Computed values

With ωB97M-V/SMD//B3LYP-D4, we obtain for the fourth intermediate in the aqueous cleavage of the Si-N bond of SiF3-N(SiH3)2 (a cluster model of silicon nitride) by HF with acetic acid (3 further explicit waters, etchant at 1 mol/L, its parts already together, associative path; at this point: adduct) a Wiberg index of the scissile Si–N bond to the leaving group of 0.40, a charge of the central Si in Knizia's intrinsic atomic orbital scheme of 1.95 e, an IAO atomic charge on the departing N atom of -1.09 e and a Wiberg bond index (WBI) for the new Si-O bond of 0.55.